amorphous In-Ga-Zn oxide (In:Ga:Zn = 2:1:3), Zn atom (with a share of the trapped electrons; neighbours O at 2.01, 2.01 and 2.12 Å; nearest metal Zn at 2.42 Å; 4.44 Å from the defect) at interstitial H (charge -1; as a hydroxyl; nearest metals Zn at 2.5 Å, Ga at 2.7 Å, Zn at 2.7 Å, In at 2.9 Å and In at 2.9 Å) by HSE06 on r2SCAN geometries (remark: such values missed their lab check; a learned potential made the glass; it may ionize in a larger cell; metals trap two of the electrons, and in HSE06 such forms are almost never as stable as charge +1; includes a lasting rearrangement of the glass) -> QCC C_Q for Zn-67 26.5 MHz, asymmetry η_Q of the quadrupole coupling tensor 0.46
H adatom on Al/Rh-terminated RhAl(110) with 4.0 Al(CH3) per nm² preadsorbed, supercell area of 1.01 nm² by RPBE//rev-vdW-DF2 (remark: the same calculation in rev-vdW-DF2 missed its lab check on clean surfaces) -> formation energy referenced to gas-phase H2 -0.26 eV, adsorption energy penalty vs. the clean surface (positive = weaker binding) 0.11 eV
uncharged 180° domain wall in a CuInP2S6-type monolayer of CuAlP2Se6, started between two rows of mobile ions, two walls per 2 cells by DFT (LDA) (remark: not checked against measurements; the wall may be at a saddle, and functionals differ widely) -> domain wall energy (negative if stripe domains are favored) -12.42 meV/Å, ratio of the peak polar displacement between domain walls to that of the monodomain layer 1.18
hydroxylated α-cristobalite SiO2(101) (single silanols, 4.9 OH/nm²), surface O atom (bonded to Si, and to Sb of the adsorbate; 0.4 Å below the adsorbate-free surface's top heavy atom) beside the adsorbed product of the step O-Sb(NMe2)2* + H2O → O-Sb(NMe2)(OH)* + HNMe2 (earlier: Sb(NMe2)3 binds at O-H and loses NMe2 as HNMe2), θ = 0.61 nm⁻² by PBEsol ΔSCF on r2SCAN+rVV10 geometries (remark: its lab check passed, but had no case like this; the product may have lower forms; less sure, as electrons probably drifted into a level that the hole pulls down) -> O 1s binding energy (referenced to the vacuum level of the adsorbate-free surface, calibrated to one measured line) 537.26 eV, XPS chemical shift of O 1s from the substrate component -0.68 eV
gas-phase ligand exchange between WO2(C2H5)Cl and Zn(C2H5)2 to form WO2(C2H5)2 and Zn(C2H5)Cl by ωB97M-V//ωB97X-D3(BJ) (remark: not checked against measurements) -> enthalpy of reaction at 298 K -28.7 kJ/mol, reaction free energy ΔG at 100 °C and 1 bar -24.4 kJ/mol, reaction free energy ΔG at 200 °C and 1 bar -23.3 kJ/mol, reaction free energy ΔG at 300 °C and 1 bar -22.3 kJ/mol, reaction free energy ΔG at 400 °C and 1 bar -21.2 kJ/mol
O vacancy with 2 N in place of 2 O beside it near the interface of orthorhombic Hf0.5Zr0.5O2(100) on amorphous SiO2, in orthorhombic Hf0.5Zr0.5O2, 0.7 Å from interface 1 by hybrid DFT (HSE06) (remark: one site in one model; involves a charge at which two N have bonded as N2 or its anion; the defect moves or rebonds away from this site; this method missed its lab check) -> isotropic N-14 hyperfine coupling constant of the atom with the largest spin density, charge state +3 19.2 MHz
InGaZnO4:W (R3m) at a doping concentration of 7.7×10²⁰ cm⁻³ (6.25% of Ga replaced), Ga–Zn layer-segregated crystal, periodically repeated neutral dopant, fixed undoped r2SCAN cell, 3m-symmetric site, no spin–orbit coupling by TASK on r2SCAN geometries (remark: not checked against measurements; another form is close in energy, and other methods may prefer it) -> M_rms·V_cell for dopant scattering of electrons (q = 0.60 Å⁻¹, states 1.09 eV from E_c) 45 eV Å³
Si3Ge:Pb (P-4m2, [Pb] = 3.8×10²⁰ cm⁻³, 3.12% of Ge sites), periodically doped ordered alloy, neutral impurities, r2SCAN cell parameters from before doping, excluding SOC by DFT (r2SCAN) (remark: not checked against measurements) -> doping-induced valence band edge shift (aligned at the host cores) 0.033 eV, unfolded spectral weight of the valence band maximum 97 %, VBM weight on Pb 2.7 %, CBM energy of the doped crystal relative to the pristine CBM, after alignment at the host cores -0.023 eV, spectral weight retained by the conduction band edge 99 %, percentage contribution of lead to the conduction band minimum (CBM) 2.4 %
Cl_O in amorphous In-Ga-Zn-O (In:Ga:Zn = 1:4:1), site-averaged by HSE06 (relaxed in HSE06) (remark: a learned potential made the glass; not checked against measurements; a lower hop is often missed; one hop doesn't show how mobile it is) -> lowest barrier to a single site-to-site hop of Cl, q = +1 1.78 eV
amorphous Ga-Zn-O with Ga:Zn = 1:2, O atom (neighbours Ga at 1.81 Å (which has 4 O), Zn at 1.92 Å (4 O), Zn at 1.94 Å (4 O)), melt-quench model no. 1, without defects, 1 eV smearing, energy calibration from the experimental ZnO peak position by r2SCAN with a full core hole (remark: such values missed their lab check; a learned potential made the glass) -> photon energy at which the O K-edge absorption cross section first reaches 0.25 Mb 532.30 eV, O K-edge XAS centroid (528–548 eV) 538.94 eV, position of the 1st of 3 absorption peaks at the O K edge 534.1 eV, energy of the 2nd of 3 peaks in the O K-edge XANES 537.2 eV, energy position of peak 3 of 3 in the O K-edge absorption spectrum 542.4 eV
ZrB2 [P6/mmm], Ge migration by the vacancy mechanism, on Zr's site, paired with a vacancy of Zr, rich limits set by the pure elements or spontaneous vacancies, ignoring other compounds by DFT (r2SCAN) (remark: this method missed its lab check; may not be converged with the cell's size; diffusion in real samples may be far faster) -> activation energy of diffusion with equilibrium vacancies, Zr-rich 8.83 eV, activation energy of diffusion with equilibrium vacancies, B-rich 5.63 eV
amorphous In-Ga-O with In:Ga = 1:1, Ga atom (bonded to 4 O; 3.25 Å from the defect) at interstitial H (charge -1; as H on metal; nearest metals Ga at 1.6 Å, In at 2.0 Å, Ga at 2.7 Å, In at 2.7 Å and Ga at 3.3 Å) by DFT (r2SCAN) (remark: not checked against measurements; a learned potential made the glass; usually not the lowest form at this charge; without the cell's charged background, about 0.2 eV higher per unit of positive charge; with the core hole its sign may differ) -> initial-state Ga 1s core-level binding energy shift relative to the Ga average in the defect-free film -0.35 eV, initial-state Ga 1s core-level binding energy shift relative to the same atom in the defect-free structure -0.06 eV
amorphous multicomponent oxide with In, Ga and Zn cations in a mole ratio of 3:1:1, In atom (with a share of the trapped electrons; neighbours O at 2.17, 2.18 and 2.19 Å; nearest metal Zn at 3.01 Å; 1.89 Å from the defect) at an O vacancy with one H 2.7 Å away (charge -1; as H on metal; the missing O was bonded to 4 In; the metals nearest to the vacant site are In at 1.9 Å, In at 2.3 Å, In at 2.6 Å, In at 2.7 Å and In at 2.8 Å) by DFT (r2SCAN) (remark: such values missed their lab check, which had only other elements; a learned potential made the glass; it may ionize in a larger cell; metals trap two of the electrons, and in HSE06 such forms are almost never as stable as charge +1) -> ¹¹⁵In quadrupole coupling C_Q (eQV_zz/h) -239 MHz, asymmetry η_Q of the quadrupole coupling tensor 0.18
H interstitial near the Al2O3/In0.5Ga0.5As(110) interface, 8.0 Å into the In0.5Ga0.5As from interface 2, the lower (110) face of In0.5Ga0.5As against Al2O3, bonded to 1 As at charge +1, bonded to 1 Ga at charge -1 by TASK (remark: one site in one model; one charge is only metastable; the same calculation in HSE06 missed its lab check) -> thermodynamic charge-state transition energy (+1/0) from the valence band top of In0.5Ga0.5As 1.05 eV
ferroelectric orthorhombic HfO2, Zr_Hf–Ti_Hf complex, charge +1, spin 1/2, about C1 symmetry, nucleus: O with 3 Hf at 2.05 to 2.15 Å, 2.71 Å from the atom with the most spin by DD-PBE0 on HSE06 geometries (remark: a lower, rearranged state exists; the electron may be partly the host's own) -> isotropic part of the ¹⁷O hyperfine tensor -5.57 MHz, anisotropic part b of the ¹⁷O hyperfine interaction (A∥ = a_iso + 2b) -6.76 MHz, ¹⁷O C_Q 1.01 MHz, N↑ − N↓ in the atom's Voronoi cell 0.038 electrons
hexagonal GeO2, H_i–V_O complex, charge +1, C1 symmetry, atom: the defect's H, with 1 O as neighbours by DFT (r2SCAN) -> d(H···O) to the closest acceptor that O–H points towards 1.88 Å, O···O distance to the nearest acceptor that the O–H bond points toward 2.87 Å, ∠O–H···O (nearest acceptor faced by O–H) 172 deg
reaction MoH2(cyclo[CCHCHCHCH])(Cp)* → MoH2(Cp)* + cyclo[CCHCHCHCH]* on Si-terminated hexagonal MoSi2(10-11) by rev-vdW-DF2 (remark: this method puts whole depositions too far uphill) -> ΔE_r (each adsorbed species calculated separately) -0.76 eV
Cl adlayer on θ-CuAl2(101) (Al/Cu termination), supercell area of 1.41 nm² by optB88-vdW//rev-vdW-DF2 (remark: not checked against measurements; the surface itself rearranges) -> mean energy of formation per adsorbate from Cl2(g) at 7.1 per nm² -2.28 eV, mean energy of formation per adsorbate from Cl2(g) at 8.5 per nm² -2.21 eV, mean energy of formation per adsorbate from Cl2(g) at 9.9 per nm² -2.15 eV
HfSiO4 [I41/amd], point defect W_Hf, each chemical potential set to the energy per atom of the pure element by r2SCAN with HSE06 band edges (remark: not checked against measurements) -> formation energy for E_F in the middle of the band gap 7.04 eV, energetically most favorable charge state, Fermi level halfway between VBM and CBM 1 e
bare anatase TiO2(101) surface, band of the Mo-O stretch of O bonded to Mo and two Ti (mixed with the symmetric Mo-O stretch of O bonded to Mo and Ti; one mode per cell) at the reacting site after the step MoO2Cl* → MoO2* + Cl* (earlier: MoO2Cl2 dissociates at its bond to Cl), 1.2 nm² surface cell by DFT (PBEsol) (remark: such values missed their lab check in r2SCAN+rVV10; the product may have lower forms; less sure, as it couples to atoms that were held) -> band position (harmonic approximation) 701 cm^-1
In/Gd co-substituted AlN in the layered hexagonal phase, kept flat, with cation-site fractions of 16.7% and 16.7%, respectively, stress-free, Al32In8Gd8N48 SQS supercell, one configuration by DFT (LDA) (remark: not checked against measurements) -> unit-cell parameter a 3.461 Å, lattice constant c 4.484 Å
SiOₓ glass (x = 1.75, simulated as Si40O70), reaction Si-Si + HBr → Si-Br + H-Si of one molecule with one Si-Si bond, reaction at one typical bond 2.38 Å long, with 3 O and 1 Si around the attacked silicon and 3 O and 1 Si around the outgoing one, whose remaining bonds lie 107°, 108° and 118° from the reacting bond by r2SCAN+rVV10 (remark: not checked against measurements; the glass is a bond-switching model) -> energy of the pre-reaction complex relative to the gas-phase molecule and the bare glass 0.09 eV
gaseous CuCl(NCMe), name: (acetonitrile)chlorocopper by binary-encounter-Bethe (BEB) theory on G0W0 levels//ωB97X-D3(BJ) (remark: not checked against measurements) -> 10 eV total electron ionisation (EI) cross-section 0.261 Å², 12 eV total electron ionisation (EI) cross-section 0.987 Å², 15 eV total electron ionisation (EI) cross-section 2.16 Å², 20 eV total electron ionisation (EI) cross-section 4.37 Å², 30 eV total electron ionisation (EI) cross-section 8.12 Å², 50 eV total electron ionisation (EI) cross-section 11.8 Å²
atomic H adsorbed on Al/Co-terminated CoAl(110) precovered with 7.7 CH3 per nm², 0.91 nm² cell by rev-vdW-DF2 -> q_Bader(ads) -0.47 e, ΔWF on adsorption -0.06 eV, highest adsorbate normal-mode frequency (harmonic approximation) 1236 cm^-1